Simulation summary

Fe$_2$PdPtSb$_4$Ti$_4$ (I-4) by BEEF-vdW (remark: doubtful) -> effective mass of electrons 0.68 m_0